DFT results

HSE06 hybrid DFT run on m-HfO2, Hf(i), spin state with total moment 1 μB for defect charge +1 and 0 μB for defect charge 0, metastable form of the defect at charge +1 (remark: such energies were too low in their lab check) finished: vertical emission energy for radiative capture of an electron by the defect in charge state +1 = 0.36 eV, vertical absorption energy for exciting an electron from the defect at charge 0 to the conduction band = 1.84 eV